Calculated properties

Calculations on Ba4 Ge3 O12 Si1 (P1) with PBEsol yield a calculated density of 4.967 g/cm³, an average nearest-neighbor distance of 1.892 Å, a lattice parameter a of 4.569 Å, a cell length b of 5.666 Å, a unit-cell edge length c of 12.75 Å and an avg. distance from Si to its 4 NNs of 1.649 Å.
Calculations on Sc6Au4AlIn (I4/mmm) with r2SCAN yield a calculated density of 8.326 g/cm³, an average nearest-neighbor distance of 2.907 Å, a lattice parameter a of 4.821 Å, a unit-cell edge length c of 20.58 Å and an Au-site bond length averaged over the 8 nearest neighbours of 2.930 Å.